Simulation summary

Q: What does HSE06 give for vacancy-compensated La-doped Pca2₁ HfO2 (La on 12.5% of cation sites, vacancies on 3.12% of O sites) with the dopants filling adjacent cation planes normal to b in turn (zero stress, Hf28La4O62 supercell, single domain, axis 1 ∥ long axis, axis 3 ∥ P (fluorite reference)) (remark: not checked against measurements)?
A: The piezoelectric constant e33 is -1.43 C/m², the piezoelectric constant e31 is -1.71 C/m², the piezoelectric constant e32 is -1.49 C/m², the piezoelectric constant e15 is -0.39 C/m² and the piezoelectric constant e24 is 0.31 C/m².

Q: What does LDA give for polar orthorhombic (Pca21) HfO2 with Y on 12.5% of the cation sites and compensating vacancies on 3.12% of the O sites ((001) film at -2% biaxial strain, one quasi-random Hf28Y4O62 cell, single domain, axis 1 the long one and 3 along the polarization as counted from fluorite) (remark: not checked against measurements)?
A: The piezoelectric constant e33 is -0.44 C/m², the piezoelectric constant e31 is 0.59 C/m², the piezoelectric constant e32 is -1.32 C/m², the piezoelectric constant e15 is 0.44 C/m² and the piezoelectric constant e24 is 1.00 C/m².

Q: What does LDA give for polar orthorhombic (Pca21) HfO2 with Y on 6.25% of the cation sites, Ce on 3.12% of the cation sites and compensating vacancies on 1.56% of the O sites (stress-free, one quasi-random Hf29Y2CeO63 cell, single domain, axis 1 the long one and 3 along the polarization as counted from fluorite) (remark: not checked against measurements)?
A: The piezoelectric constant e33 is -1.38 C/m², the piezoelectric constant e31 is -0.92 C/m², the piezoelectric constant e32 is -1.34 C/m², the piezoelectric constant e15 is -0.06 C/m² and the piezoelectric constant e24 is 0.70 C/m².

Q: What does LDA give for Be-substituted wurtzite Zn0.67Mg0.33O (4.17% cation-site substitution) (zero stress, single Zn30Mg16Be2O48 SQS, monodomain state) (remark: not checked against measurements)?
A: The piezoelectric constant e33 is 1.44 C/m², the piezoelectric constant e31 is -0.67 C/m², the piezoelectric constant e15 is -0.49 C/m² and the piezoelectric constant e31,f of a clamped film is -1.45 C/m².